We ran r2SCAN on double perovskite Sr2FeSbO6 [P21/c] and found that its mean spins with what they induce (Fe) is 4.92 μB.

We ran r2SCAN+rVV10 on C20H16Cl6N4O4 [P-1] and found that its mean electron mass is 3.20 electron masses.

When NiCu [Pnma] is calculated with r2SCAN, the energy of formation is 0.05 eV per atom.

We ran r2SCAN on Ba3Ag2Ge3 [Cmcm] and found that its energy of formation is -0.51 eV per atom.

When La2YCu9 [R-3m] is calculated with r2SCAN, the nearest neighbours (Cu–Cu) is 2.46 Å, the nearest neighbours (Y–Cu) is 2.98 Å and the nearest neighbours (La–Cu) is 3.04 Å.

We ran r2SCAN on KRh2As2 [I4/mmm] and found that its electrons per atom (filled shells, As 4p) is 3.6 and its band centre from the Fermi level (filled shells, As 4p) is -4.21 eV.

We ran r2SCAN on Ca2Rh2Ga3Sn [Cm] and found that its bulk modulus is 66 GPa.

When Na4In3GaO8 [R-3m] is calculated with r2SCAN, the electrons per atom (filled shells, In 5s) is 0.6, the band centre from the valence band top (filled shells, In 5s) is -4.24 eV, the electrons per atom (filled shells, In 5p) is 0.8, the band centre from the valence band top (filled shells, In 5p) is -2.58 eV, the electrons per atom (filled shells, Ga 4s) is 0.6 and the band centre from the valence band top (filled shells, Ga 4s) is -4.82 eV.

We ran r2SCAN+rVV10 on HgGaSCl [P3m1] and found that its energy of formation is -0.76 eV per atom.

We ran r2SCAN+rVV10 on AuSbTe2 [R-3m] and found that its resistivity times mean free path along worst axis is 13.9 ×10⁻¹⁶ Ω m².

We ran r2SCAN on BaCaSi [P-62m] and found that its volume is 33.2 Å³ per atom.

When grattarolaite (Fe3O3(PO4)) is calculated with HSE06, the calculated band gap is 3.84 eV.

When Fe2MnGa [P4/mmm] is calculated with r2SCAN, the net moment is 2.04 μB per atom.

When Ba3Ir2O7 [I4/mmm] is calculated with r2SCAN, the interband ε2 (3 eV) is 2.7 and the interband ε2 (5 eV) is 2.7.

When Ti4WBi2 [I4/mcm] is calculated with r2SCAN, the energy of formation is -0.15 eV per atom.

We ran r2SCAN on orthorhombic perovskite SrTcO3 [Pnma] and found that its electron mass (along b) is 0.43 m_e, its electron mass (along c) is 0.64 m_e and its electron mass (along a) is 0.64 m_e.

When Ac2NpPuN6 [P21/c] is calculated with r2SCAN, the mean Bader basin volume (Ac) is 21.9 Å³, the mean Bader basin volume (Np) is 14.6 Å³, the mean Bader basin volume (Pu) is 14.4 Å³ and the mean Bader basin volume (N) is 13.9 Å³.

We ran r2SCAN+rVV10 on TlI [Cmcm] and found that its elastic constant (C44) is 7.2 GPa, its elastic constant (C55) is 21.7 GPa and its elastic constant (C66) is 4.9 GPa.

We ran r2SCAN on Pd3BiSe [Imma] and found that its resistivity times mean free path along worst axis is 19.6 ×10⁻¹⁶ Ω m².

When MoPt3Si4 [Pnma] is calculated with r2SCAN, the nearest neighbours (Pt–Si) is 2.39 Å and the nearest neighbours (Mo–Si) is 2.54 Å.

We ran r2SCAN on Ba2CmRuO6 [Fm-3m] and found that its volume is 15.1 Å³ per atom.

We ran r2SCAN+rVV10 on SrSn2Sb [P4/mmm] and found that its elastic constant (C11) is 75.0 GPa, its elastic constant (C12) is 42.8 GPa, its elastic constant (C13) is 34.3 GPa, its elastic constant (C33) is 61.1 GPa, its elastic constant (C44) is 18.6 GPa and its elastic constant (C66) is 39.9 GPa.

When ytterbium nickel borocarbide [I4/mmm] is calculated with r2SCAN, the colour CIELAB (L*) is 78, the colour CIELAB (a*) is 3, the colour CIELAB (b*) is 1 and the colour CIELAB (C*) is 4.

When Sr4N2F5 [Immm] is calculated with r2SCAN, the bulk modulus is 63 GPa.

When Sr2ZnSbS5 [Cmc21] is calculated with r2SCAN, the mean Bader charge (Sr) is 1.55 e, the mean Bader charge (Zn) is 0.92 e, the mean Bader charge (Sb) is 1.44 e and the mean Bader charge (S) is -1.09 e.

We ran r2SCAN+rVV10 on potassium tetrabromoindate [Pnna] and found that its nearest neighbours (In–Br) is 2.52 Å and its nearest neighbours (K–Br) is 3.33 Å.

When Cs2SnAsH [P21/m] is calculated with r2SCAN+rVV10, the mean electron mass is 0.28 electron masses.

We ran r2SCAN+rVV10 on CuSn2TeS3 [R-3m] and found that its electron density of states mass is 2.2 m_e, its effective density of conduction states at 300 K is 8.3e+19 per cm³, its distance to the next conduction band is 0.00 eV, its hole mass is 1.0 m_e, its hole density of states mass is 5.1 m_e and its effective density of valence states at 300 K is 2.9e+20 per cm³.

We ran r2SCAN+U on orthorhombic perovskite thulium orthoferrite and found that its net moment without 4f moments is 0.00 μB per formula unit.

When Mg3PtIn [Pmmn] is calculated with r2SCAN, the interband ε2 (0.5 eV) is 42, the interband ε2 (0.75 eV) is 36, the interband ε2 (1 eV) is 32, the interband ε2 (1.25 eV) is 34, the interband ε2 (1.5 eV) is 23 and the interband ε2 (2 eV) is 14.

We ran r2SCAN on CuPtS2 [Pmna] and found that its wavelength (dip in reflectance) is 460 nm and its reflectance (dip in reflectance) is 30 %.

When CuBeCr4S8 [F-43m] is calculated with r2SCAN, the volume is 16.7 Å³ per atom.